DFT results

| crystal | case | functional | unpaired electron count excluding 4f shells at charge +2 | unpaired electron count excluding 4f shells at charge +1 |
|---|---|---|---|---|
| ferroelectric LiNbO$_{3}$ | Gd dopant on a Li site (Gd$_{\mathrm{Li}}$) | r2SCAN meta-GGA | 0.0 | 1 |